DFT results

When La2GeBr2 (P-3m1) is calculated with DFT (LDA), the E_f is -1.7 eV atom⁻¹.